DFT results

GGA-PBEsol run on ordered SrTe0.25S0.75 (Pm-3m, cubic) finished: hole mass (harmonic mean over directions) = 0.402 m_e, shear modulus (Hill average) = 29.95 GPa, Young's modulus (Hill average) = 74.01 GPa, highest zone-centre vibration of the computed cell = 194.6 cm⁻¹, energy of mixing from SrTe and SrS in the Fm-3m structure = 84.31 meV/atom, Poisson's ratio (Hill average) = 0.235